{"formula": "gaseous W(CO)4(NMe3)", "case": "name: tetracarbonyl(trimethylamine)tungsten", "xc": "ωB97M-V//ωB97X-D3(BJ)", "W 5d share of the orbital emptied by vertical ionization [%]": 57, "O 2p share of the orbital emptied by vertical ionization [%]": 22, "C 2p share of the orbital emptied by vertical ionization [%]": 15, "root-mean-square radius of the orbital emptied by vertical ionization [Å]": 1.9}